gallium phosphide (GaP) (F4̄3m), recoil event initiated on the phosphorus sublattice, one simulation of a primary knock-on atom with 4 bonds to gallium, 0 K cell of 144 atoms, launched with 13.1 eV roughly 3° off [100] and 52° from head-on toward a bonded neighbor, launch line passing 1.8 Å from the gallium atom 4.2 Å ahead; r²SCAN molecular dynamics; potential energy over the perfect crystal's (at 433.37 fs): 10.00 eV; potential energy over the perfect crystal's (at 652.5 fs): 9.32 eV